Al$_{5}$As$_{2}$Sb$_{3}$ [I-4m2, tetragonal] by MS0 => electron band mass 0.21 m0
PbGe$_{2}$Si$_{2}$ [Imm2, orthorhombic], in the unit cell of SnGe$_{2}$Si$_{2}$ by r²SCAN => lowest optical-branch frequency at the BZ center (negative for an imaginary mode) 35.34 cm-1
SnSO [P21212] by LDA => volume 18.1 Å^3/atom
MgCd3SeTe3 [Amm2] by r²SCAN => hole effective mass m$_{h}$* harmonically averaged over directions 0.291 m0
Sr2BN2Cl [R-3m] by PET-OMat-S (machine-learned potential) => lowest optical-branch frequency at the BZ center (negative for an imaginary mode) 49.54 cm-1, lattice thermal conductivity (κ$_{xx}$ + κ$_{yy}$ + κ$_{zz}$)/3 at 300 K 4.082 W m⁻¹ K⁻¹, κ$_{ph}$(300 K) perpendicular to the c axis 5.035 W m⁻¹ K⁻¹, κ$_{L}$ along the c axis at 300 K 2.176 W m⁻¹ K⁻¹, lattice thermal conductivity (κ$_{xx}$ + κ$_{yy}$ + κ$_{zz}$)/3 at 300 K with one isotope per element 4.139 W m⁻¹ K⁻¹
TiNb2N3 [Cm] by r²SCAN => DOS within ~0.2 eV of E$_{F}$ 0.529 states/eV per atom, ħω_p (directional average) 3.158 eV, directionally averaged resistivity–mean free path product 14.76 10⁻¹⁶ Ω m²
Ag$_{2}$CdPbS$_{2}$Se$_{2}$ [Fmm2, orthorhombic] by revTPSS => DOS within ~0.2 eV of E$_{F}$ 0.126 states/eV per atom
NbW$_{2}$C$_{2}$N [Amm2, orthorhombic] by HISS (remark: without LO-TO splitting) => highest Γ-point phonon frequency 691 cm-1
SiRu$_{2}$O$_{6}$ [P-31m, trigonal] by HSE (remark: doubtful) => lowest optical-branch frequency at the BZ center (negative for an imaginary mode) -910.5 cm-1
GaAlB2N4 [Pm] by SevenNet-0 (machine-learned potential) => heat of formation -0.87 eV per atom
MgZnO2 [R-3m], +0.8% uniaxial strain along [0001] by MACE-MPA-0 (machine-learned potential) => volume 10.0 Å^3/atom
barium vanadium nitride BaVN$_{3}$ [Cmcm, orthorhombic], under 16 GPa by PET-MAD-S 1.6 (machine-learned potential) => volume 13.7 Å^3/atom
CaPb2Br6 [R-3m] by r2SCAN+rVV10 => volume 34.1 Å^3/atom
intermetallic TaMoGa [I4mm, tetragonal] by r²SCAN => heat of formation -0.21 eV per atom
intermetallic Y$_{2}$CuAl [P4/mmm, tetragonal] by HSE12s => elastic constant C$_{13}$ 48.18 GPa, elastic constant C$_{33}$ 109.9 GPa, elastic constant C$_{44}$ 50.56 GPa, Poisson's ratio (Voigt–Reuss–Hill average) 0.238, longitudinal sound velocity v$_{l}$ (polycrystalline) 4.946 km s⁻¹, transverse elastic wave velocity in the polycrystal 2.899 km s⁻¹
Hf2PtPd [Cmmm] by GGA-PBEsol (remark: doubtful: it relaxed to a cell whose proportions differ from the given one's by over 8%) => heat of formation -0.82 eV per atom